NbVW2 (P2/m), P2/m order with 75% unlike pairs; SevenNet-l3i5 (machine-learned potential); energy relative to the P2/m order with 50% unlike pairs -6.638 meV/atom